First-principles data

When ZnGaAlSe4 (I-4) is calculated with r²SCAN, the ε<sub>s</sub> is 9.1.